| compound | symmetry | case | method | result |
|---|---|---|---|---|
| orthorhombic ordered Mg$_{0.5}$Cd$_{0.5}$F$_{2}$ | Cmmm | under biaxial strain of -1.5% in the (010) plane | PET-OMAD-S (machine-learned potential) | strain energy 4.693 meV atom⁻¹; average in-plane stress (tensile positive) -3.956 GPa |
| cubic WNb | Pm$\bar{3}$m | - | DFT (PBE) | calculated density 13.52 g/cm3; average nearest-neighbor distance ⟨d$_{NN}$⟩ 2.805 Å; lattice parameter a 3.239 Å; shortest interatomic distance involving W 2.805 Å |